First-principles data

Crystal  Space group  Case  Functional  Remark  γ_surf [J/m^2]
Ba3TiO5  P4/ncc  (111) surface  r²SCAN+U  perhaps lowered by a distortion  0.77
cubic WKO3  Pm-3m, cubic  (110) facet  r2SCAN meta-GGA  -  1.41
monoclinic BeB10C4  C2, monoclinic  (110) facet  r2SCAN meta-GGA  may be polar  2.42
orthorhombic La3CSb  Pnma, orthorhombic  (103) facet  r2SCAN meta-GGA  -  0.78
hexagonal Bi2Se3 (dibismuth triselenide)  P63mc, hexagonal  (21-30) facet  r²SCAN+rVV10  -  0.51
C14 MoBe2  P63/mmc  (11-22) surface  r2SCAN meta-GGA  -  3.30
rhombohedral ThLaC2  R-3m, rhombohedral  (10-17) facet  r²SCAN+rVV10  -  0.88
triclinic TlDy15O25  P1, triclinic  (-131) facet  r2SCAN meta-GGA  -  1.03
orthorhombic V2InO5  Cmcm, orthorhombic  (010) facet  r2SCAN meta-GGA  -  1.13
beta-Pd3Nb  Pmmn, orthorhombic  (011) facet  r2SCAN meta-GGA  -  1.95
monoclinic UO2(SeO3) (uranyl selenite)  P21/m, monoclinic  (100) facet  r²SCAN+rVV10  -  0.23
trigonal Hf2SrN3  P-3m1, trigonal  (01-12) facet  r2SCAN meta-GGA  -  1.18
rhombohedral Y3As5O12  R3, rhombohedral  (21-31) facet  r2SCAN meta-GGA  -  0.77
orthorhombic AcY2Se4  Cmcm, orthorhombic  (001) facet  r2SCAN meta-GGA  -  0.62
In4TiO8  R3  (0001) surface  r2SCAN meta-GGA  -  0.98
hexagonal V6Ba10O25  P-6, hexagonal  (10-10) facet  r2SCAN meta-GGA  -  0.61
AgCO3  Cmcm  (010) surface  r2SCAN meta-GGA  -  0.15
trigonal MgB2C2  P-31m, trigonal  (0001) facet  DFT (PBEsol)  -  1.05
KTl3In4Te8  P422  (112) surface  r²SCAN+rVV10  -  0.57
triclinic Al14In16ZnSiP32  P1, triclinic  (1-10) facet  r²SCAN+rVV10  -  1.00
monoclinic In5Te  Cm, monoclinic  (20-1) facet  r2SCAN meta-GGA  -  0.21
tetragonal Ir4YCsSi4  P4/mmm, tetragonal  (001) facet  r2SCAN meta-GGA  -  0.35
monoclinic Sn2RhMg  P21/c, monoclinic  (10-1) facet  r2SCAN meta-GGA  -  0.67
cubic Zn6Hf6N  Fd-3m, cubic  (111) facet  r2SCAN meta-GGA  -  1.84
trigonal Li23N8H  P3m1, trigonal  (20-21) facet  r2SCAN meta-GGA  may be polar  0.78
trigonal SnTa2Zr2C3Sb  P3m1, trigonal  (0001) facet  r2SCAN meta-GGA  -  0.11
cubic Sn2Os8Ti3Hf3  Pm-3m, cubic  (210) facet  r²SCAN+rVV10  -  3.20
monoclinic GeSiB5  Cm, monoclinic  (10-1) facet  r2SCAN meta-GGA  may be polar  2.17
orthorhombic Be4NaP3  Cmcm, orthorhombic  (021) facet  r2SCAN meta-GGA  -  0.57
hexagonal Pt3Pa  P63/mmc, hexagonal  (0001) facet  r2SCAN meta-GGA  -  1.45
rhombohedral SnCa6Te7F42  R3, rhombohedral  (3-2-12) facet  r2SCAN meta-GGA  perhaps lowered by a distortion  0.20
orthorhombic CoMnTi  Imma, orthorhombic  (011) facet  r2SCAN meta-GGA  -  2.35